First-principles data

[HISS] MoPt2 in Immm, -0.8% biaxial strain in the (100) plane: DOS within ~0.2 eV of E_F = 0.452 states/eV per atom, mean carrier speed at the Fermi energy = 6.921 10⁵ m/s, E(ε) − E(0) = 3.890 meV/atom, mean biaxial stress (tension positive) = -5.160 GPa
[OFR2] Sn2Zr4CN in P-3m1: DOS within ~0.2 eV of E_F = 0.383 states/eV per atom
[r²SCAN+rVV10] GaZnAgSr in R3m, on the lattice of SrPdZnGa: DOS within ~0.2 eV of E_F = 0.447 states/eV per atom, mean carrier speed at the Fermi energy = 6.236 10⁵ m/s
[MS-B86bl] AgPt5 in C2/m: DOS within ~0.2 eV of E_F = 1.209 states/eV per atom
[optB88-vdW] Ga2ZnBaGe in I-4m2: DOS within ~0.2 eV of E_F = 0.348 states/eV per atom
[r²SCAN+SOC] GaAl3AsBi3 in P3m1, on the lattice of GaAl3AsSb3: DOS within ~0.2 eV of E_F = 0.054 states/eV per atom
[DFT (PBEsol)] WCo in Pm-3m (remark: not the ground state): DOS within ~0.2 eV of E_F = 1.816 states/eV per atom, spin polarisation in the vicinity of the Fermi level = -38.57 %, highest spin moment of any atom = 1.278 μB
[DFT-LDA] IrCoLuGe2 in I-4m2, +1.5% biaxial strain in the (001) plane: DOS within ~0.2 eV of E_F = 0.590 states/eV per atom
[DFT (PBEsol)] TaW2Ti in Pm: DOS within ~0.2 eV of E_F = 1.041 states/eV per atom, mean carrier speed at the Fermi energy = 4.053 10⁵ m/s, G_H = 82.11 GPa, E_Hill = 220.5 GPa, direction-averaged Drude plasma frequency = 6.304 eV, direction-averaged ρλ = 6.573 10⁻¹⁶ Ω m²
[DFT-LDA] Ta2Cr2C3 in C2/m, +3% biaxial strain in the (010) plane: DOS within ~0.2 eV of E_F = 0.495 states/eV per atom
[optPBE-vdW] Al4Ni2TaTi in Pmm2: DOS within ~0.2 eV of E_F = 0.732 states/eV per atom
[DFT-LDA] WNbSiC3 in P3m1, -1.6% biaxial strain in the (10-10) plane: DOS within ~0.2 eV of E_F = 0.433 states/eV per atom, E(ε) − E(0) = 8.904 meV/atom, mean biaxial stress (tension positive) = -7.309 GPa